Computed values

TASK predicts that an O vacancy with added H near the interface of amorphous Al2O3 on monolayer WSe2 (1.7 Å into the amorphous Al2O3 from interface 1) (remark: one site in one model; one charge is only metastable; the passivant doesn't stay bonded at the defect; a nearby site is lower; a lower state of another sort isn't counted; includes a wider rearrangement of the stack; an unsure charge correction; its depth differs with its charge; the same calculation in HSE06 missed its lab check) has a +3/+1 transition energy above the valence-band top of single-layer WSe2 of -1.03 eV.